Computed values

Crystal	Case	Theory	Remark	Result
hydroxylated α-Al2O3(0001) (15.3 bridging OH/nm²)	O atom (in a molecule with no bond to the surface; bonded to H and C; donating an H bond to O) of intact adsorbed acetic acid, at a coverage of 0.73/nm²	r²SCAN+rVV10	-	bond length O-H 1.05 Å; bond length O-C 1.31 Å; hydrogen-bond length from H to its acceptor (donated to O) 1.46 Å; height above the adsorbate-free surface's top heavy atom 2.4 Å
α-cristobalite SiO2(101) surface with 4.9 single silanol groups per nm²	O atom (in C2H7HfO3; bonded to H and Hf; accepting an H bond from O) of the adsorbed product of the step O-Hf(OMe)3* + H2O → O-Hf(OH)(OMe)2* + MeOH (earlier: Hf(OMe)4 monomer binds at O-H and loses OMe as MeOH), at a coverage of 0.61/nm²	r²SCAN+rVV10	the product may have lower forms	bond length O-H 0.96 Å; bond length O-Hf 2.04 Å; hydrogen-bond length from H to its acceptor (accepted from O) 1.79 Å; height above the adsorbate-free surface's top heavy atom 1.4 Å
aminated monoclinic HfO2(001) with 3.8 × 10¹⁴ cm⁻² bridging NH2 and 3.8 × 10¹⁴ cm⁻² bridging OH	surface O atom (bonded to H and 2 Hf, and to Mo of the adsorbate; donating an H bond to O; 1.3 Å below the adsorbate-free surface's top heavy atom) beside the adsorbed product of the step N-H* + MoO2Cl2 → N-MoO2Cl* + HCl, at a coverage of 0.95/nm²	r²SCAN+rVV10	the surface is metastable, as it has a lower form; the product may have lower forms	bond length O-H 0.97 Å; shortest bond length O-Hf 2.15 Å; longest bond length O-Hf 2.21 Å; bond length O-Mo (to the adsorbate) 2.44 Å; hydrogen-bond length from H to its acceptor (donated to O) 2.07 Å